Calculated properties

Mg2GeSiO6 in R3, neutral Mg vacancy (site 2 of 2), 40-atom cell, from the pure elements by PBEsol => defect formation enthalpy ΔHf 8.74 eV
tetragonal Ga2S2Te in I41md, neutral S vacancy (V(S)), supercell size: 30 atoms, reference: pure elements by PET-OMat-S (machine-learned potential) => defect formation enthalpy ΔHf 2.11 eV
rhombohedral caesium calcium hydride in R-3m, neutral O interstitial defect (O(i)), -1% biaxial epitaxial strain on (111) (ordered-phase indexing), 45-atom simulation cell, elemental phases as reference by PBE (remark: doubtful: it includes the strain energy of another functional's geometry) => defect formation enthalpy ΔHf -3.54 eV
rhombohedral GaAlO3 in R32, neutral Ga vacancy (V(Ga)), supercell size: 40 atoms, reference: pure elements by PBEsol+D3(BJ) (remark: doubtful: it includes the strain energy of another functional's geometry) => defect formation enthalpy ΔHf 9.44 eV